DFT results

With r2SCAN+D3(BJ), we obtain for ordered Zr0.5Ti0.5Se2 in P2/m (-1.5% (100) biaxial strain) a unit cell dimension a of 6.131 Å, a b of 3.615 Å, a unit-cell parameter c of 6.265 Å, a crystallographic density Dx of 5.440 g cm⁻³, a mean nearest-neighbor separation of 2.580 Å and a shortest center-to-vertex distance in the Ti coordination polyhedron of 2.564 Å.

Calculations on rock-salt ScN in Fm-3m with DFT (PBEsol) yield an aggregate compressional wave velocity VP of 9.993 km s⁻¹, an aggregate shear-wave velocity VS of 6.187 km s⁻¹ and a Debye temperature ΘD from the average sound velocity of 909.9 K. Measurements on it find a Debye temperature of 721 K.

With DFT (PBE), we obtain for SnSe (tin selenide) in Pm-3m a N(E) within ~0.2 eV of EF of 0.488 states/eV per atom, an average Fermi velocity of 6.806 10⁵ m/s and an E − E_rocksalt of 256.6 meV/atom.

With BLYP, we obtain for Al2Te3 (aluminum telluride) in R3 (applied [1-100]–[0001] shear of +3%) a me* of 0.16 m_e.

With DFT-LDA, we obtain for CoRu3Si4 in Pm a N(E) within ~0.2 eV of EF of 0.661 states/eV per atom, an electron spin polarization in an energy window around EF of 0.71 % and a largest local magnetic moment (spin contribution) of 0.286 Bohr magnetons.

Calculations on Sr2ZrHfO6 in I4/m with MACE-MPA-0 (machine-learned potential) yield an E − E(P4/mmm) of -36.63 meV/atom.

Calculations on ordered Ge0.2Si0.8C in R3m with PBEsol+D3 yield a formation energy per atom of -0.12 eV per atom.

Calculations on K6NbPSe8 in R3 with DFT (PBE) yield a cell volume per atom of 33.2 Å3/atom.

With DFT (PBE), we obtain for Sn3CO8 in Cmmm a calculated electronic band gap of 0.00 eV.

Calculations on cubic calcium metasilicate perovskite with MACE-MPA-0 (machine-learned potential) yield a B0 of 225 GPa. In the lab, it shows a bulk modulus of 246 GPa (perovskite, from high-pressure compression data, K0' = 4, not quenchable).

With DFT (PBEsol), we obtain for Hf3Co4Ni2Si6 in Fmmm a formation energy per atom of -0.83 eV per atom.

Calculations on YSc2In2N5 in R3m (+1.6% biaxial strain in the (0001) plane) with DFT-LDA yield a cell volume per atom of 12.3 Å3/atom.